Relaxed structures from a DFT study of HF adsorbed on Ru/Si-terminated CsCl-type RuSi(110) precovered with 15.4 F per nm²

They can include metastable forms and reference structures, such as a clean host or a free molecule. Learned potentials proposed many of the starting structures, and made any amorphous part.

A slab (F16HRu32Si32), relaxed in rev-vdW-DF2 with the first 32 atoms held:
81
Lattice="10.1525 0 0 -3.3842 9.5719 0 0 0 22.5" pbc="T T F"
Ru 0.846 1.196 6
Si 3.384 1.196 6
Ru 5.922 1.196 6
Si 8.46 1.196 6
Si 0 3.59 6
Ru 2.538 3.59 6
Si 5.076 3.59 6
Ru 7.614 3.59 6
Ru -0.846 5.982 6
Si 1.692 5.982 6
Ru 4.23 5.982 6
Si 6.768 5.982 6
Si -1.692 8.375 6
Ru 0.846 8.375 6
Si 3.384 8.375 6
Ru 5.922 8.375 6
Si 0 0 8.072
Ru 2.538 0 8.072
Si 5.076 0 8.072
Ru 7.614 0 8.072
Ru -0.846 2.393 8.072
Si 1.692 2.393 8.072
Ru 4.23 2.393 8.072
Si 6.768 2.393 8.072
Si -1.692 4.786 8.072
Ru 0.846 4.786 8.072
Si 3.384 4.786 8.072
Ru 5.922 4.786 8.072
Ru -2.538 7.179 8.072
Si 0 7.179 8.072
Ru 2.538 7.179 8.072
Si 5.076 7.179 8.072
Ru 0.811 1.202 10.04
Ru 2.525 3.538 10.039
Ru 7.606 3.584 10.044
Ru 4.221 5.944 9.974
Ru -0.897 5.972 10.023
Ru 5.935 8.349 10.017
Ru 5.952 1.125 10.111
Si 3.405 1.202 10.068
Si -0.037 3.573 10.11
Si 3.412 8.329 10.147
Ru 0.82 8.385 10.052
Si 8.47 1.201 10.249
Si 5.116 3.591 10.237
Si 6.771 6.015 10.204
Si 1.73 6.087 10.183
Si -1.697 8.392 10.246
Ru 2.547 0.19 11.964
Ru 0.906 4.866 12.003
Ru 4.258 2.414 12.105
Ru 9.24 2.454 12.099
Si 1.504 2.555 12.118
Ru 5.767 4.947 12.097
Ru 2.766 7.125 12.093
Ru -2.463 7.185 12.124
Ru 4.502 9.472 12.137
Si -1.593 4.849 12.351
Si 5.282 0.081 12.467
Si 3.319 4.749 12.687
Si 5.204 7.264 12.653
F 0.606 9.207 13.494
F 2.125 2.007 13.6
F 6.308 0.15 13.816
F 7.262 2.436 13.914
F -2.709 9.111 13.888
Si 9.346 0.256 13.976
Si 5.684 2.814 13.975
F 8.33 4.814 13.976
Si 0.611 6.056 14.057
F -0.639 7.109 14.051
F -0.369 1.823 14.259
F 3.245 4.597 14.311
F 5.341 7.04 14.292
F 1.899 7.087 14.274
F 5.854 4.402 14.374
F 5.108 2.175 15.311
F 0.546 5.297 15.446
F 5.372 9.456 15.399
H 6.532 6.77 15.838
F 7.393 6.85 16.199

A slab (F16HRu32Si32), relaxed in rev-vdW-DF2 with the first 32 atoms held:
81
Lattice="10.1525 0 0 -3.3842 9.5719 0 0 0 22.5" pbc="T T F"
Ru 0.846 1.196 6
Si 3.384 1.196 6
Ru 5.922 1.196 6
Si 8.46 1.196 6
Si 0 3.59 6
Ru 2.538 3.59 6
Si 5.076 3.59 6
Ru 7.614 3.59 6
Ru -0.846 5.982 6
Si 1.692 5.982 6
Ru 4.23 5.982 6
Si 6.768 5.982 6
Si -1.692 8.375 6
Ru 0.846 8.375 6
Si 3.384 8.375 6
Ru 5.922 8.375 6
Si 0 0 8.072
Ru 2.538 0 8.072
Si 5.076 0 8.072
Ru 7.614 0 8.072
Ru -0.846 2.393 8.072
Si 1.692 2.393 8.072
Ru 4.23 2.393 8.072
Si 6.768 2.393 8.072
Si -1.692 4.786 8.072
Ru 0.846 4.786 8.072
Si 3.384 4.786 8.072
Ru 5.922 4.786 8.072
Ru -2.538 7.179 8.072
Si 0 7.179 8.072
Ru 2.538 7.179 8.072
Si 5.076 7.179 8.072
Ru 7.63 3.633 10.006
Ru 4.191 5.903 10.028
Ru -0.865 5.973 10.015
Ru 5.881 8.328 9.973
Si -1.753 8.376 10.034
Ru 0.82 8.366 9.985
Ru 0.857 1.201 10.095
Ru 5.948 1.178 10.052
Si -0.011 3.584 10.145
Si 8.485 1.276 10.177
Si 5.178 3.599 10.201
Si 6.747 6.03 10.16
Si 1.688 6.07 10.24
Si 3.356 8.377 10.178
Si 3.429 1.169 10.274
Ru 2.558 3.505 10.394
Ru -0.879 9.277 11.946
Ru -2.522 7.331 11.984
Ru 9.135 2.544 12.096
Ru 5.973 4.893 12.103
Si -1.686 4.994 12.139
Ru 0.739 4.991 12.116
Ru 2.724 7.207 12.125
Ru 4.548 9.56 12.081
Ru 4.557 2.552 12.211
Si 1.368 2.555 12.325
Si 3.435 4.968 12.316
Si 5.203 7.285 12.676
F 1.277 8.963 12.749
Si 5.872 0.637 13.002
F 2.321 1.455 13.25
F 1.319 3.494 13.742
F -0.681 7.631 13.917
F 3.339 4.893 13.957
Si 0.392 6.385 14.017
Si 8.976 0.397 14.177
F -3.083 9.285 14.222
F 9.434 1.99 14.302
Si 5.562 3.118 14.347
F 5.12 7.156 14.325
F 5.934 4.73 14.369
F 1.741 7.126 14.536
F 5.698 0.447 14.61
F 7.014 2.628 14.822
F -0.09 5.53 15.263
H 6.538 6.814 15.542
F 8.353 0.097 15.602
F 4.559 2.906 15.556
F 7.445 6.668 15.74

A slab (F16HRu32Si32), relaxed in rev-vdW-DF2 with the first 32 atoms held:
81
Lattice="10.1525 0 0 -3.3842 9.5719 0 0 0 22.5" pbc="T T F"
Ru 0.846 1.196 6
Si 3.384 1.196 6
Ru 5.922 1.196 6
Si 8.46 1.196 6
Si 0 3.59 6
Ru 2.538 3.59 6
Si 5.076 3.59 6
Ru 7.614 3.59 6
Ru -0.846 5.982 6
Si 1.692 5.982 6
Ru 4.23 5.982 6
Si 6.768 5.982 6
Si -1.692 8.375 6
Ru 0.846 8.375 6
Si 3.384 8.375 6
Ru 5.922 8.375 6
Si 0 0 8.072
Ru 2.538 0 8.072
Si 5.076 0 8.072
Ru 7.614 0 8.072
Ru -0.846 2.393 8.072
Si 1.692 2.393 8.072
Ru 4.23 2.393 8.072
Si 6.768 2.393 8.072
Si -1.692 4.786 8.072
Ru 0.846 4.786 8.072
Si 3.384 4.786 8.072
Ru 5.922 4.786 8.072
Ru -2.538 7.179 8.072
Si 0 7.179 8.072
Ru 2.538 7.179 8.072
Si 5.076 7.179 8.072
Ru 2.536 3.573 9.949
Ru 0.843 1.161 10.021
Ru 5.905 1.217 10.028
Ru -0.863 5.912 10.02
Ru 4.203 5.997 10.018
Ru 0.85 8.334 10.033
Ru 5.923 8.383 10.007
Si 0.067 3.581 10.131
Si 5.043 3.622 10.105
Si 6.728 6 10.117
Si 3.393 1.142 10.227
Si 8.432 1.095 10.207
Si 1.669 5.929 10.184
Si -1.642 8.397 10.209
Ru 7.679 3.525 10.254
Si 3.413 8.392 10.332
Ru 4.063 2.591 12.037
Ru -2.397 7.133 12.026
Ru -0.73 2.178 12.093
Ru 0.986 4.573 12.09
Ru 5.916 4.934 12.052
Ru 2.482 7.066 12.054
Ru 2.428 0.183 12.223
Ru 7.409 0.235 12.182
Si 6.528 2.471 12.181
Si -1.503 4.908 12.262
Si 3.52 4.886 12.521
Si 1.532 2.3 12.821
F 6.268 7.982 13.458
F 0.829 7.274 13.642
Si -0.755 7.781 13.552
F 5.516 0.003 13.671
Si 5.449 6.551 13.734
F 6.761 2.734 13.788
F 8.427 4.646 13.859
F 3.981 7.314 13.903
Si 3.98 0.565 13.966
F 3.436 4.839 14.178
Si 9.373 1.294 14.338
F 4.324 2.148 14.278
F 8.045 0.318 14.428
F 0.816 4.911 14.402
F 1.699 2.598 14.481
H 1.174 4.091 14.759
F 0.343 0.342 14.965
F -1.245 7.469 15.034
F 5.86 6.179 15.218
F 9.119 2.406 15.446
F 3.771 0.055 15.466

A slab (F15Ru32Si32), relaxed in rev-vdW-DF2 with the first 32 atoms held:
79
Lattice="10.1525 0 0 -3.3842 9.5719 0 0 0 22.5" pbc="T T F"
Ru 0.846 1.196 6
Si 3.384 1.196 6
Ru 5.922 1.196 6
Si 8.46 1.196 6
Si 0 3.59 6
Ru 2.538 3.59 6
Si 5.076 3.59 6
Ru 7.614 3.59 6
Ru -0.846 5.982 6
Si 1.692 5.982 6
Ru 4.23 5.982 6
Si 6.768 5.982 6
Si -1.692 8.375 6
Ru 0.846 8.375 6
Si 3.384 8.375 6
Ru 5.922 8.375 6
Si 0 0 8.072
Ru 2.538 0 8.072
Si 5.076 0 8.072
Ru 7.614 0 8.072
Ru -0.846 2.393 8.072
Si 1.692 2.393 8.072
Ru 4.23 2.393 8.072
Si 6.768 2.393 8.072
Si -1.692 4.786 8.072
Ru 0.846 4.786 8.072
Si 3.384 4.786 8.072
Ru 5.922 4.786 8.072
Ru -2.538 7.179 8.072
Si 0 7.179 8.072
Ru 2.538 7.179 8.072
Si 5.076 7.179 8.072
Ru 0.81 1.205 10.042
Ru 2.518 3.543 10.042
Ru 7.604 3.583 10.04
Ru 4.223 5.942 9.973
Ru -0.891 5.971 10.018
Ru 5.934 8.351 10.015
Ru 5.952 1.124 10.111
Si 3.402 1.202 10.068
Si -0.04 3.578 10.114
Si 3.412 8.326 10.15
Ru 0.824 8.385 10.058
Si 8.47 1.204 10.246
Si 5.116 3.589 10.238
Si 6.773 6.01 10.2
Si 1.732 6.085 10.187
Si -1.694 8.392 10.236
Ru 2.541 0.183 11.961
Ru 0.9 4.878 12.015
Ru 4.251 2.411 12.101
Ru 9.232 2.461 12.099
Si 1.494 2.565 12.119
Ru 5.77 4.944 12.097
Ru 2.782 7.117 12.097
Ru -2.458 7.177 12.106
Ru 4.507 9.474 12.134
Si -1.589 4.856 12.382
Si 5.268 0.066 12.451
Si 3.32 4.739 12.686
Si 5.218 7.27 12.653
F 0.597 9.174 13.481
F 2.117 2 13.593
F 6.296 0.146 13.798
F 7.26 2.429 13.905
F -2.712 9.11 13.924
Si 9.338 0.245 13.988
Si 5.681 2.806 13.968
F 8.331 4.821 14.008
Si 0.646 6.042 14.095
F -0.602 7.085 14.184
F -0.377 1.817 14.256
F 3.25 4.578 14.309
F 1.937 7.072 14.298
F 5.455 7.057 14.266
F 5.853 4.393 14.367
F 5.111 2.165 15.306
F 5.348 9.469 15.41
F 0.616 5.241 15.465
